DFT results

formula, symmetry, case, theory, remark, defect formation energy at mid-gap [eV]
strontium calcium sulfide SrCa5S6, C2/m, "Cl(S), site 8j at 0.24 0.33 0.75, in the growth that favours it most", r²SCAN with HSE06 band edges, further charges may be stable, -1.34
t-ZrO2, -, "S(O), in the growth that favours it most", r²SCAN with HSE06 band edges, further charges may be stable, 2.83
PdGeO4, C2/m, "H(i), in equilibrium with the phases into which the crystal would decompose", r²SCAN+rVV10 with HSE06 band edges, further charges may be stable, -0.09
hafnium zirconium platinum antimonide Hf2ZrPt4Sb4, I-42m, "As(Sb), site 4e at 0 0 0.27, in the growth that favours it most", r²SCAN with HSE06 band edges, -, 0.59